AgCl (P63mc) was studied in PBE+D3(BJ), where its ΔE relative to the B1 phase equals 64.33 meV per atom.